DFT results

Pb2TiTaO6 in P4/mmm, -0.5% uniaxial strain along [100]
functional: LDA
remark: doubtful
total magnetic moment per atom: 0.00 μ_B/atom